First-principles data

According to DFT-r2SCAN, Mg-site Se in MgAl2O4 (space group I4_1/amd) (1 in 4) has an a of 5.783 angstrom, a c lattice constant of 8.190 angstrom, a doped-site bond distance d_avg, averaged over the 4 nearest neighbours of 2.151 angstrom and a ΔV/V (per-atom volumes) of 3.939 %.
According to DFT-r2SCAN, O substituting for C (site 2 of 8) in Hf3Ta4NbC8 (space group Cm) (1 in 24) has an a of 5.545 angstrom, a b of 3.201 angstrom, a c lattice constant of 21.01 angstrom, a doped-site bond distance d_avg, averaged over the 6 nearest neighbours of 2.380 angstrom and a ΔV/V (per-atom volumes) of 0.184 %.
At the DFT-r2SCAN level, La5Pd5Zn2 (space group C2/m) shows an a of 15.54 angstrom, a b of 4.084 angstrom and a c lattice constant of 11.43 angstrom.
At the DFT-PBEsol level, Pt2Si (space group P31m) shows an a of 6.475 angstrom and a c lattice constant of 3.562 angstrom.
At the DFT-r2SCAN level, Co-site Ni (next to 8 Si) in VCo3Si5 (space group I-4m2) (1 in 12) shows an a of 3.766 angstrom, a c lattice constant of 16.21 angstrom, a doped-site bond distance d_avg, averaged over the 8 nearest neighbours of 2.342 angstrom and a ΔV/V (per-atom volumes) of 0.180 %.
According to DFT-r2SCAN, LiAgGa2S4 (space group I-4) has an a of 5.666 angstrom and a c lattice constant of 10.34 angstrom.
According to DFT-r2SCAN, Pt-site In in Pt2Al3 (space group P-3m1) (5.56% In) has an a of 4.244 angstrom, a c lattice constant of 5.188 angstrom, a doped-site bond distance d_avg, averaged over the 11 nearest neighbours of 2.835 angstrom and a ΔV/V (per-atom volumes) of 1.539 %.
At the DFT-r2SCAN level, Sn substituting for Ga (site 4 of 7) in Ga7AlP2Sb6 (space group Cm) (1 in 21) shows an a of 7.372 angstrom, a b of 4.256 angstrom, a c lattice constant of 27.65 angstrom, a doped-site bond distance d_avg, averaged over the 4 nearest neighbours of 2.692 angstrom and a ΔV/V (per-atom volumes) of 1.109 %.
At the DFT-r2SCAN level, Zr2C (space group R-3m) shows an a of 3.339 angstrom, a c lattice constant of 16.16 angstrom, a density of 6.208 g/cm3, a ⟨dNN⟩ of 2.299 angstrom and a min. internuclear distance of 2.299 angstrom.
At the DFT-r2SCAN level, Ti5Ni3 (space group P4/mmm) shows an a of 2.977 angstrom, a c lattice constant of 12.86 angstrom, a density of 6.055 g/cm3, a ⟨dNN⟩ of 2.597 angstrom and a min. internuclear distance of 2.546 angstrom.
According to DFT-PBEsol, a (100) film of VGeSb (about 7 Å thick (on the ordered crystal's own axes)) has an a of 3.607 angstrom, a b of 7.804 angstrom, a ⟨dNN⟩ of 2.607 angstrom and a thickness excluding van der Waals radii of 5.559 angstrom.
At the DFT-r2SCAN level, ordered CoGe1.5Si0.5 (space group Aem2) shows an a of 5.529 angstrom, a b of 10.73 angstrom, a c lattice constant of 5.515 angstrom, a density of 7.388 g/cm3, a ⟨dNN⟩ of 2.403 angstrom and an average distance from Si to its 11 nearest neighbors of 2.652 angstrom.
At the DFT-r2SCAN level, Co3Ni3Cu (space group P6_3/m) shows an a of 6.568 angstrom, a c lattice constant of 4.031 angstrom, a density of 9.183 g/cm3, a ⟨dNN⟩ of 2.459 angstrom and a min. internuclear distance of 2.453 angstrom.
At the DFT-PBEsol level, a (110) film of Co2AlSi (about 8 Å thick (on the ordered crystal's own axes)) shows an a of 3.791 angstrom, a b of 6.044 angstrom, a ⟨dNN⟩ of 2.345 angstrom and a thickness excluding van der Waals radii of 6.054 angstrom.
According to DFT-r2SCAN, P-site Se in LaYP2 (space group R-3m) (12.5% Se) has an a of 4.156 angstrom, a c lattice constant of 20.38 angstrom, a doped-site bond distance d_avg, averaged over the 6 nearest neighbours of 2.997 angstrom and a ΔV/V (per-atom volumes) of 0.119 %.
At the DFT-r2SCAN level, Ti3MoIr2 (space group Cmmm) shows an a of 4.401 angstrom, a b of 13.16 angstrom, a c lattice constant of 3.110 angstrom, a density of 11.50 g/cm3, a ⟨dNN⟩ of 2.674 angstrom and a min. internuclear distance of 2.653 angstrom.
According to DFT-PBEsol, Ga3Al3As4Sb2 (space group P3m1) has an a of 4.121 angstrom and a c lattice constant of 20.25 angstrom.
At the DFT-r2SCAN level, Ni substituting for Pt in PtN2 (space group Pa-3) (1 in 16) shows an a of 4.806 angstrom, a doped-site bond distance d_avg, averaged over the 6 nearest neighbours of 2.033 angstrom and a ΔV/V (per-atom volumes) of -0.890 %.
According to DFT-r2SCAN, N-site P in Y9In3N2 (space group P-3m1) (1 in 4) has an a of 6.933 angstrom, a c lattice constant of 8.533 angstrom, a doped-site bond distance d_avg, averaged over the 6 nearest neighbours of 2.594 angstrom and a ΔV/V (per-atom volumes) of 4.383 %.
At the DFT-PBEsol level, Ti4Rh5Cu (space group P4/mmm) shows an a of 3.111 angstrom and a c lattice constant of 14.53 angstrom.
At the DFT-r2SCAN level, Mo-site W in TiTaMoRu (space group F-43m) (1 in 8) shows an a of 6.291 angstrom, a doped-site bond distance d_avg, averaged over the 8 nearest neighbours of 2.731 angstrom and a ΔV/V (per-atom volumes) of 0.089 %.
According to r²SCAN+rVV10, MnGeCl4 (space group C2/m) has an a of 11.79 angstrom, a b of 3.751 angstrom, a c lattice constant of 6.615 angstrom, a density of 3.114 g/cm3, a ⟨dNN⟩ of 2.559 angstrom and an angle between the a and c axes of the conventional cell of 100.9 degrees.
According to DFT-HSE06, Ba2ZnNAs (space group P2_1/m) has an a of 7.179 angstrom, a b of 4.194 angstrom, a c lattice constant of 9.170 angstrom, a density of 5.439 g/cm3, a ⟨dNN⟩ of 2.357 angstrom and an angle between the a and c axes of the conventional cell of 108.5 degrees.
At the DFT-r2SCAN level, Pd substituting for Co in RuFeCoGa (space group F-43m) (1 in 8) shows an a of 5.868 angstrom, a doped-site bond distance d_avg, averaged over the 8 nearest neighbours of 2.598 angstrom and a ΔV/V (per-atom volumes) of 1.162 %.